r2SCAN+rVV10 predicts that a surface Al atom (bonded to 9 Al, and to Al of the adsorbate; level with the adsorbate-free surface's top heavy atom; one of 2 alike) beside the adsorbed product of the step AlHMe2 → AlMe2* + H* on clean (111) surface of aluminum (coverage 0.91 × 10¹⁴ cm⁻²) (remark: the product may have lower forms) has a shortest bond length Al-Al of 2.76 Å, a longest bond length Al-Al of 2.90 Å and a bond length Al-Al (to the adsorbate) of 2.71 Å.